First-principles data

GaN (gallium(III) nitride), Cd–F defect pair (Cd_Ga–Fᵢ), charge state -1, total spin 1/2, approximate point group C1; PBEsol on HSE06 geometries; net spin on all the Cd atoms: 0.03 electrons; net spin on all the F atoms: 0.05 electrons; net spin on all the Ga atoms: 0.01 electrons; net spin on all the N atoms: 0.91 electrons